Simulation summary

formula  symmetry  system  functional  remark  result
Co7Pd24As  Pm-3m  -  r2SCAN  -  E_form -0.02 eV per atom
Co7IrPd24 intermetallic  Pm-3m  -  r2SCAN  -  highest magnetic moment on any atom 2.36 Bohr magnetons; magnetic polarization J 0.61 T; magnitude of the spin polarisation P at the Fermi energy 50 %; FM stabilisation energy against the most favourable competing order 29 meV per magnetic atom
KGe3P3  Pmc21  -  r2SCAN  -  modulus of rigidity 15 GPa; elastic modulus (E) 39 GPa
Ta2W3 intermetallic  I4/mmm  (0 0 1) slab  r2SCAN  -  workfunction 4.07 eV
Cu2ZnGeSe2S2  Pmn21  (1 1 0) slab  r2SCAN  -  E_surf 0.30 J/m2
SrCu3Al5 intermetallic  Pnma  -  r2SCAN  -  root-mean-square band velocity at EF 5.97 10⁵ m/s; a-axis plasma frequency 2.66 eV; unscreened plasma frequency along b 5.41 eV; plasma frequency along the c axis 3.44 eV
lithium aluminum titanium nitride (LiAl7Ti8N16)  P-1  -  r2SCAN  -  volume 8.9 Å^3/atom
NiZr12Sn3O32  P1  -  PBE0  -  volume 11.6 Å^3/atom
Sc2TiN3  Immm  (130) surface  r2SCAN  -  E_surf 1.38 J/m2
Sr3(BO3)2  R-3c  -  HSE06  -  theoretical smallest direct band-gap energy Eg,dir 6.32 eV
Hg3In  C222  -  r2SCAN+rVV10  with most of the surface rearranged  equilibrium crystal shape (ECS) elongation 1.09; flatness of the Wulff construction 1.04; proportion of the equilibrium particle surface occupied by the dominant facet type 33 %; Wulff-averaged surface energy 0.46 J/m2; ΔEf (5 nm particle) 0.092 eV per atom; degree of sphericity of the equilibrium crystal habit 0.94
Cs2GeTe4  Pnma  -  HSE06  -  theoretical smallest direct band-gap energy Eg,dir 1.03 eV